DFT results

* amorphous indium-gallium oxide (2:1 In:Ga), O atom (bonded to 3 In and 1 Ga; 3.26 Å from the defect) at interstitial H (charge +1; as a hydroxyl; nearest metals In at 2.3 Å, In at 2.6 Å, In at 2.7 Å, In at 2.7 Å and Ga at 3.0 Å): r²SCAN (remark: such values missed their lab check; a learned potential made the glass) ¹⁷O quadrupole coupling C_Q (eQV_zz/h) -3.80 MHz, η (EFG) 0.78
* acidic Si–O hydrolysis (cluster: Si(OSiH3)F2-OSiH3, model for: SiO2, etchant: aq. H3O⁺), microsolvated with 1 extra H2O, 1 mol·L⁻¹ etchant, associative (via adduct): LC-ωPBE-D3(BJ)/SMD//B3LYP-D4 (remark: this method missed its lab check; with so few waters the barrier may be far off) overall free-energy barrier ΔG‡ (25 °C, largest climb from the reactants or any earlier minimum) 104.3 kJ mol⁻¹, log10 of the per-bond transition state theory rate in s⁻¹ at 25 °C in 1 M etchant -5.5